Al1 C1 Ti2 [P6₃/mmc], Nb diffusing by the vacancy mechanism, replacing aluminum, with an aluminum-site vacancy as its partner / optB86b-vdW on r²SCAN geometries (remark: not checked against measurements; an upper bound; activation energies built on it missed their lab check) / in-plane migration barrier, (001) plane: 0.62 eV / highest transition-state energy among the impurity hops, referenced to the ground-state impurity–vacancy complex: 0.58 eV
diffusion of the interstitial O along the coincidence interface of Si-terminated NiSi2(111) with Ta-terminated WC-type TaN(0001), 7:12 coincidence cell, rotation angle 10.9°, TaN strained by -1% and -1% / r²SCAN (remark: this method missed its lab check; an idealized interface) / E_m along [1̄01]: 1.83 eV / E_m along [12̄1]: 1.83 eV / lowest-direction migration energy relative to bulk: 0.87 eV / migration barrier in the easiest direction minus the bulk's, plus the segregation energy: -1.07 eV
OsAl [Pm-3m], Pd migration by the vacancy mechanism, on Al's site, paired with a vacancy of Al / RPBE on r²SCAN geometries (remark: not checked against measurements; a lower, disordered structure isn't counted; an upper bound; activation energies built on it missed their lab check) / migration barrier in all three dimensions: 3.74 eV / highest transition-state energy among the impurity hops, referenced to the ground-state impurity–vacancy complex: 1.07 eV
zirconium diboride [P6/mmm], Pd diffusing by the vacancy mechanism, replacing zirconium, with a zirconium-site vacancy as its partner / RPBE on r²SCAN geometries (remark: not checked against measurements; activation energies built on it missed their lab check) / in-plane migration barrier, (001) plane: 4.31 eV / E_m (3D), upper bound: 7.55 eV / highest transition-state energy among the impurity hops, referenced to the ground-state impurity–vacancy complex: 1.12 eV
diffusion of the pair of substitutional Cl and a vacancy on Ir sites in bulk CsCl-type IrAl / r²SCAN (remark: not checked against measurements) / energy barrier for migration: 4.92 eV
niobium nitride [P6̄m2], Ga diffusing by the vacancy mechanism, replacing niobium, with a niobium-site vacancy as its partner / optB86b-vdW on r²SCAN geometries (remark: not checked against measurements; activation energies built on it missed their lab check) / in-plane migration barrier, (001) plane: 2.67 eV / E_m (3D), upper bound: 3.39 eV / highest transition-state energy among the impurity hops, referenced to the ground-state impurity–vacancy complex: 0.49 eV
zirconium disilicide [Cmcm], migration of the Cr interstitial, unit cell chosen so that c < a < b / PBEsol on r²SCAN geometries (remark: not checked against measurements) / in-plane migration barrier, (010) plane: 3.68 eV / E_m (3D), upper bound: 5.82 eV / highest saddle-point energy along the Cr diffusion path relative to bulk Cr: 4.12 eV
diffusion of the Si self-interstitial along the coincidence interface of Si-terminated NiSi2(111) with N-terminated TiN(111), matched at 7:12 surface cells, rotated by 10.9°, TiN strained by -2.8% and -2.8% / RPBE (remark: the same calculation in r2SCAN missed its lab check; an idealized interface) / E_m along [1̄01]: 1.23 eV / E_m along [12̄1]: 1.23 eV
copper dialuminide [I4/mcm], Sb diffusing by the vacancy mechanism, replacing aluminum, with an aluminum-site vacancy as its partner / RPBE on r²SCAN geometries (remark: not checked against measurements; an upper bound; activation energies built on it missed their lab check) / E_m along [001]: 0.68 eV / upper estimate of the hopping barrier for two-dimensional migration within the (110) plane: 0.76 eV / E_m (3D), upper bound: 0.92 eV / highest transition-state energy among the impurity hops, referenced to the ground-state impurity–vacancy complex: 0.57 eV
tantalum hemicarbide [P3̄m1], migration of the Sb interstitial / RPBE on r²SCAN geometries (remark: not checked against measurements) / in-plane migration barrier, (001) plane: 3.10 eV / E_m (3D), upper bound: 3.77 eV / highest saddle-point energy along the Sb diffusion path relative to bulk Sb: 11.47 eV / ΔE (true interstitial − most stable form, on a host atom's site): 1.13 eV / activation energy for migration as a true interstitial, with no stop on a host atom's site: 2.00 eV
zirconium nitride [Fm3̄m], migration of the Re interstitial / PBEsol on r²SCAN geometries (remark: not checked against measurements) / migration barrier in all three dimensions: 1.35 eV / highest saddle-point energy along the Re diffusion path relative to bulk Re: 11.57 eV
ruthenium aluminide [Pm3̄m], Y diffusing by the vacancy mechanism, replacing aluminum, with an aluminum-site vacancy as its partner / RPBE on r²SCAN geometries (remark: not checked against measurements; a structure wasn't relaxed in its final electronic state; an upper bound; activation energies built on it missed their lab check) / migration barrier in all three dimensions: 3.24 eV / highest transition-state energy among the impurity hops, referenced to the ground-state impurity–vacancy complex: 2.33 eV